AmPd2Pt3 in P6/mmm, No. 191 / r2SCAN meta-GGA / DOS at the Fermi level (SOC included): 1.37 per eV per atom
W2As3 in C2/m, No. 12 / r2SCAN meta-GGA / DOS at the Fermi level (SOC included): 0.34 per eV per atom